crystal	space group	system	lab value	method	remark	result
CaLa2Zn	P4/mmm	-1.6% biaxial strain in the (100) plane	-	PET-OMat-S (machine-learned potential)	without LO-TO splitting	maximum zone-center phonon frequency (no LO-TO splitting) 141 cm^-1
LaZn3Si	I4mm	-	-	PET-OMat-S (machine-learned potential)	-	B_0 77 GPa
InAl5P6	C222	-	-	r2SCAN	-	density 2.837 g/cm³; nearest-neighbor distance averaged over all atoms 2.384 Å; cell parameter a 5.541 Å; b 16.61 Å; c 5.540 Å; mean P-site bond distance (CN = 4) 2.400 Å
Ta4SiC2Sb	P-6m2	-	-	SevenNet-l3i5 (machine-learned potential)	-	ΔE_f -0.47 eV/atom
Ag4CuAl5	P4/mmm, #123	-	-	HSE06	doubtful: it includes the strain energy of another functional's geometry	ΔE_f -0.02 eV/atom
HfZrMoN3	P6_3mc, #186	-	-	HISS	-	calculated E_gap 0.00 eV
yttrium orthoniobate	F-43m, #216	-	-	HSE06	-	B_0 69 GPa
NaAl2BiO6	R3, #146	same cell size and shape as NaTi2BiO6	-	r2SCAN+D3(BJ)-ATM	doubtful	mean high-frequency relative permittivity 4.873; direction-averaged n(0) 2.208
HfPbSi2CGe3	Cm, #8	-	-	PBEsol	-	ΔE_f 0.30 eV/atom
Sr2Sn	Fm-3m, #225	at a pressure of 8 GPa	-	PBEsol+SOC	doubtful: the gap is so narrow that the bands may be crossed or inverted	calculated E_gap 0.08 eV
AgTaWMo	Cmm2, #35	-	-	r2SCAN+SOC	-	ΔE_f 0.27 eV/atom
MoRhAl	I4mm	-	-	PBEsol	-	shear sound speed (polycrystalline) 3.662 km/s; Debye temperature from elastic wave velocities 503.3 K
MgZn2CdS2Se2	Pm	-	-	r2SCAN	-	b 4.026 Å; density 4.353 g/cm³; nearest-neighbor distance averaged over all atoms 2.415 Å; angle between the a and c axes of the conventional cell 110.2 °; d_min(Zn–first shell) 2.342 Å; d_max from Zn to its first coordination shell 2.485 Å
KSnSb	R3m, #160	-	-	PBEsol	-	hole effective mass m_h* harmonically averaged over directions 0.256 m0; Voigt–Reuss–Hill shear modulus 14.52 GPa; E_VRH 36.09 GPa; C11 48.69 GPa; C12 15.02 GPa
ordered Ta0.5Nb0.5CoGe	P-4m2, #115	-	-	DD-r2SCANH	-	calculated E_gap 1.60 eV
Mo2RhCo	Pmmm, #47	[001] axis strained uniaxially by +3.6%	-	rev-vdW-DF2	-	N(E) within ~0.2 eV of E_F 0.722 states/eV per atom; average v_F 4.047 10⁵ m/s
HfZr2Au	P4/mmm	-	-	PBEsol	-	average volume per atom 20.6 A^3/atom
BeZn3SeTeS2	Pmm2, #25	-	-	r2SCAN	-	frequency of the highest optical mode at Γ in the computed cell 496.8 cm^-1; mixing enthalpy with respect to Pmm2 BeZn3SeTe3 and Pmm2 BeZn3SeS3 37.93 meV per atom
In2BiSb	P-4m2	-	-	HISS	-	average volume per atom 35.9 A^3/atom
SrMgSb	I4/mmm, #139	-	-	SevenNet-0+D3(BJ) (machine-learned potential)	without LO-TO splitting	maximum zone-center phonon frequency (no LO-TO splitting) 173 cm^-1
Cu2NiSiO4	P2/m	-0.8% uniaxial strain along [001]	-	AM05+U	-	magnetization M 0.25 μ_B/atom
HfCoNiSi3	R3m, #160	+1% biaxial (0001) strain at constant perpendicular cell length	-	SCAN	-	calculated E_gap 0.00 eV
Zn2Si	Fm-3m, #225	+2% biaxial (001) strain at constant perpendicular cell length	-	r2SCAN	-	lowest optical phonon frequency at Γ (imaginary shown as negative) 122.7 cm^-1
LaAgTe	P4/nmm	+1.5% uniaxial strain along [100], other dimensions held	-	PBEsol	without LO-TO splitting	maximum zone-center phonon frequency (no LO-TO splitting) 142 cm^-1
MnCo3Ga4	P4/mmm, #123	under uniaxial strain of +3% in the [001] direction, other dimensions fixed	-	HSE06	-	magnetization M 0.90 μ_B/atom
1T-PdSe2	P-3m1	-	-	rev-vdW-DF2	-	N(E) within ~0.2 eV of E_F 0.423 states/eV per atom; average v_F 5.323 10⁵ m/s
Pb3Hg2S3Te2	R3m	-	-	r2SCAN	doubtful: the gap is so narrow that the bands may be inverted	hole effective mass m_h* harmonically averaged over directions 0.457 m0
15R-zinc monosulfide	-	-	ZnS (zinc blende, F-43m): band gap 3.7 eV	r2SCANh	-	calculated minimum direct band gap 3.451 eV
ordered Ge0.375Si0.625	R3m, #160	[0001] axis strained uniaxially by +1.6%	-	HSE06	-	calculated minimum direct band gap 1.550 eV; strain energy 2.980 meV per atom; uniaxial stress (tension positive) 2.822 GPa
Ba2CdCaSe4	P2/m, #10	-	-	r2SCAN	-	calculated minimum direct band gap 1.917 eV
Sr2LaTaO6	C2/m, #12	-	-	r2SCAN	-	electron effective mass m* 0.80 m0
Ir2NiCuAl4	Cmmm, #65	-	-	HSE06	-	ΔE_f -0.81 eV/atom